According to r2SCAN ΔSCF on r2SCAN+rVV10 geometries, a C atom (in C11H24HfN3; bonded to H, 2 C and Hf; one of 5 alike) of reacted HfCp(NMe2)3 (turned into C11H24HfN3 (with H from the slab, on Hf and O)) on hydroxylated (001) surface of monoclinic HfO$_{2}$ with 7.6 bridging OH groups per nm² (θ = 0.95 nm⁻²) (remark: not checked against measurements; other products may be lower) has a C 1s core-level shift with respect to C bound to H, 2 C and Hf in gas-phase CpHf(NMe2)3 of 0.10 eV, an initial-state part of the C 1s shift (relative to C bonded to H, 2 C and Hf in gaseous HfCp(NMe2)3) of 0.99 eV and a C 1s CLS, final-state (screening) term, relative to C bonded to H, 2 C and Hf in gaseous HfCp(NMe2)3 of -0.89 eV.
At the PBEsol ΔSCF on r2SCAN+rVV10 geometries level, a C atom (bonded to 2 H, N and C; one of 4 alike) of intact adsorbed Zr(NEtMe)4 on CoSi$_{2}$(111) (bare, Si-Co-Si termination) (θ = 0.91 nm⁻²) (remark: not checked against measurements) shows a core-level C 1s binding-energy shift (relative to C bonded to 2 H, N and C in gaseous Zr(NEtMe)4, after adding the adsorbate-free surface's work function) of 0.08 eV.
At the HSE06 ΔSCF on r2SCAN+rVV10 geometries level, a C atom (in C3H7O2V; bonded to H, O and 2 C) of the adsorbed product of the step O-H* + O-VO(OiPr)2* → (O)2VO(OiPr)* + iPrOH (earlier: VO(OiPr)3 binds at O-H and loses OiPr as iPrOH) on amorphous SiO2 with 4.1 OH per nm² (coverage 0.69 per nm²) (remark: not checked against measurements; one small patch, and a learned potential made the glass; the surface is metastable, as it has a lower form; the product may have lower forms) shows a core-level C 1s binding-energy shift (relative to C bonded to H, O and 2 C in gaseous VO(OiPr)3) of 0.56 eV.
At the r2SCAN ΔSCF on r2SCAN+rVV10 geometries level, a C atom (in C2H5Zn; bonded to 2 H, C and Zn) of the adsorbed product of the step O-H* + ZnEt2 → O-ZnEt* + C2H6 on GaN(0001) with OH (θ = 3/4) and H$_{2}$O (θ = 1/4) coadsorbed on separate top-layer Ga atoms (θ = 0.95 nm⁻²) (remark: not checked against measurements; the slab has an unscreened polarization field; the surface is metastable, as it has a lower form; the product may have lower forms) shows a core-level C 1s binding-energy shift relative to C bonded to 2 H, C and Zn in gaseous ZnEt2 of -1.47 eV, a ΔE$_{i}$ for C 1s relative to C bonded to 2 H, C and Zn in gaseous ZnEt2 of -0.49 eV and a final-state (screening) part of the C 1s shift (relative to C bonded to 2 H, C and Zn in gaseous ZnEt2) of -0.98 eV.
According to r2SCAN ΔSCF on r2SCAN+rVV10 geometries, a C atom (bonded to 3 H and N; one of 4 alike) of intact adsorbed SiH2(NMe2)2 on bare alpha-Al$_{2}$O$_{3}$ (0001) (θ = 0.73 nm⁻²) (remark: not checked against measurements; partly dissociated, with a bond stretched by over 18%; a bond of the surface opens) has a core-level C 1s binding-energy shift (relative to C bonded to 3 H and N in gaseous SiH2(NMe2)2) of -0.52 eV, an initial-state part of the C 1s shift (relative to C bonded to 3 H and N in gaseous SiH2(NMe2)2) of 0.33 eV and a final-state (screening) part of the C 1s shift (relative to C bonded to 3 H and N in gaseous SiH2(NMe2)2) of -0.85 eV.
At the r2SCAN ΔSCF on r2SCAN+rVV10 geometries level, a C atom (in C8H26HfN4; bonded to 3 H and N; one of 8 alike) of reacted Hf(NMe2)4 (turned into C8H26HfN4 (with H2 from the slab, on O)) on hydroxylated (001) surface of monoclinic ZrO$_{2}$ with 7.5 bridging OH groups per nm² (θ = 0.93 nm⁻²) (remark: not checked against measurements; other products may be lower) shows a C 1s binding-energy shift relative to gas-phase Hf(NMe2)4 (C bonded to 3 H and N), averaged over 8 atoms of this kind of -0.07 eV, a ΔBE_initial(C 1s) vs. C bonded to 3 H and N in gas-phase Hf(NMe2)4, 8-atom mean of 0.89 eV and a screening contribution to the C 1s CLS relative to gas-phase TDMAHf (C bonded to 3 H and N, averaged over 8 such atoms) of -0.96 eV.
At the PBEsol ΔSCF on HSE06 geometries level, a C atom (bonded to 3 Si at 1.87 to 2.00 Å and 1 P at 1.90 Å; bonded to the added P; 1.3 Å into the 4H-SiC from the interface at the Si face (0001) of 4H-SiC) at a Si dangling bond (backed by three C) with P in place of the Si (charge 0; 0.5 Å into the 4H-SiC from the interface at the Si face (0001) of 4H-SiC) in a stack of SiO$_{2}$ on 4H-SiC(0001) and (000-1) (model 3) (remark: atoms' shifts narrowly missed their lab check; one small model of the interface) shows a C 1s CLS vs. the same atom with the defect absent of 0.31 eV, an initial-state part of the defect-induced C 1s BE shift (same atom, with vs. without the defect) of 0.44 eV and a C 1s chemical shift due to final-state effects, relative to the same atom in the defect-free system of -0.13 eV.
At the HSE06 ΔSCF on r2SCAN+rVV10 geometries level, a C atom (in C5H5Mg; bonded to H, 2 C and Mg; one of 5 alike) of the adsorbed product of the step O-H* + MgCp2 → O-Mg(C5H5)* + CpH on hydroxylated bixbyite In$_{2}$O$_{3}$(111) surface with 3.4 bridging OH groups per nm² (θ = 0.56 nm⁻²) (remark: not checked against measurements; the product may have lower forms) shows a C 1s CLS (zero at C attached to H, 2 C and Mg in gas-phase Mg(Cp)2) of -1.43 eV.